{"formula": "KF", "sg": "Fm-3m", "xc": "r²SCAN", "square root of the per-axis mean-square displacement (MSD) of K at 0 K [angstrom]": 0.060, "square root of the per-axis mean-square displacement (MSD) of F at 0 K [angstrom]": 0.072}